Simulation summary

Sr2In3MnO8 (P2_1, No. 4) by PBE+U → magnetic moment 0.29 μB per atom
CoPd (R-3m, No. 166), (10-10)-plane biaxial strain: -1.5% by PBEsol → magnetic moment 1.10 μB per atom [experimental value: unstrained CoPd (phase not stated): saturation moment per atom 1.16 μB]
VSSe (P-6m2, No. 187) by PBE+D3(BJ) → magnetic moment 0.26 μB per atom
SbVSe4 (P-6m2) by LDA → magnetic moment 0.13 μB per atom
Gd2EuO3 (Imm2, No. 44), uniaxial [100] strain of +3% by r2SCAN → magnetic moment 0.00 μB per atom
cubic lanthanum chromite, same cell size and shape as LaVO3 by optB86b-vdW → magnetic moment 0.60 μB per atom
MnNi3 (P-6m2, No. 187) by r2SCAN → magnetic moment 1.49 μB per atom [experimental value: MnNi3 (Cu3Au type, Pm-3m): saturation moment per atom 1.1 μB (0 K, ordered)]
Na4Mn4PAs3 (P4mm, No. 99), (100)-plane biaxial strain: -0.8% by LDA → magnetic moment 0.00 μB per atom
LaFe3Si2 (P6/mmm, No. 191), (0001)-plane biaxial strain: +1.2% by PBE → magnetic moment 0.00 μB per atom
Ni5Au2 (C2/m, No. 12), (001)-plane biaxial strain: -2% by PBEsol → magnetic moment 0.39 μB per atom
NaNiZrO4 (Imma, No. 74) by r2SCAN → magnetic moment 0.14 μB per atom
BaCoSb (Pnma) by PBE → magnetic moment 0.50 μB per atom
Zr2TaCo3 (Cm) by WC → magnetic moment 0.16 μB per atom
TiVZrS6, ultrathin sheet by PBEsol → magnetic moment 0.07 μB per atom
Na5CoSO2 (P4/mmm, No. 123) by vdW-DF-cx → magnetic moment 0.22 μB per atom
MnFe3Ni3Co (Pmm2, No. 25) by r2SCAN → magnetic moment 2.02 μB per atom
Li2FeP2S6 (P312), +0.5% biaxial strain in the (0001) plane by PBEsol+U → magnetic moment 0.36 μB per atom
LaFe3Sn2 (P6/mmm, No. 191) by PBE → magnetic moment 1.02 μB per atom
CeZn5 (P6/mmm, No. 191), (11-20)-plane biaxial strain: +2.4% by PBE (remark: doubtful: the pseudopotential, basis or grid may have caused an error) → magnetic moment 0.19 μB per atom
Fe2Ni5 (C2/m, No. 12) by PBE → magnetic moment 1.20 μB per atom
CuAlCr4S8 (F-43m, No. 216), (111)-plane biaxial strain: +2% by HSE06 → magnetic moment 0.86 μB per atom
LuFe6Ge3Si3 (P-6m2), +1.6% uniaxial strain along [0001] by PBEsol → magnetic moment 0.57 μB per atom
CuCoPtNi (Pmmm, No. 47), (100)-plane biaxial strain: +1.5% by r2SCAN → magnetic moment 0.78 μB per atom
HfVN2 (P4/mmm, No. 123) by r2SCAN (remark: not the ground state; doubtful) → magnetic moment 0.53 μB per atom